NbO (Pm-3m)
functional: RPA on RPBE's orbitals, for r2SCAN+rVV10's lowest face
RPA surface energy: 1.81 J m-2

NiZnSn (F-43m, no. 216)
functional: RPA on RPBE's orbitals, for r2SCAN's lowest face
RPA surface energy: 1.22 J m-2

Mo<sub>3</sub>N<sub>2</sub> (R-3m, no. 166)
functional: RPA on RPBE's orbitals, for r2SCAN+rVV10's lowest face
RPA surface energy: 2.93 J m-2

SrTa2Ir2 (I4/mmm)
functional: RPA on RPBE's orbitals, for r2SCAN's lowest face
RPA surface energy: 1.51 J m-2

ThB<sub>6</sub> (Pm-3m, no. 221)
functional: RPA on RPBE's orbitals, for r2SCAN's lowest face
RPA surface energy: 1.46 J m-2

SrRu<sub>2</sub>Ga<sub>2</sub>C (P4/mmm, no. 123)
functional: RPA on RPBE's orbitals, for r2SCAN's lowest face
RPA surface energy: 1.36 J m-2

Sc3AlN (Pm-3m)
functional: RPA on RPBE's orbitals, for r2SCAN's lowest face
RPA surface energy: 1.60 J m-2

MgO (Fm-3m)
functional: RPA on RPBE's orbitals, for r2SCAN+rVV10's lowest face
RPA surface energy: 1.05 J m-2